c-BAs, W_i center, zero net charge by PBEsol (remark: from a small supercell, whose images affect the defect strongly; the force constants are rough) → stretching force constant between W and B (the 4 nearest B) 8.0 eV/Å², stretching force constant between W and As (the 6 nearest As) 9.2 eV/Å²